Calculated properties

Task: estimate the r2SCAN result for cobalt impurity at the (11-21)[1-100] symmetric tilt boundary in hexagonal close-packed ruthenium (Ru substitutional site, 3.2 Å off the boundary plane, 1 solute/0.84 nm²) (remark: this method missed its lab check).
Answer: solute binding energy relative to a substitutional site in bulk Ru, negative if bound -0.09 eV